First-principles data

1. splitting of surface-bound CH$_3$CH$_2$I into surface-bound C$_2$H$_5$ and one I adatom on Ru(0001) with C6H5C2H5 preadsorbed at an areal density of 1.3 nm⁻², 1.59 nm² cell, PhEt: ethylbenzene: r2SCAN+rVV10//rev-vdW-DF2 (remark: the same calculation in rev-vdW-DF2 missed its lab check on clean surfaces' barriers; the clean surface's cell may differ in width) difference in gas-referenced transition-state energy between the covered and clean surfaces (covered − clean) 0.49 eV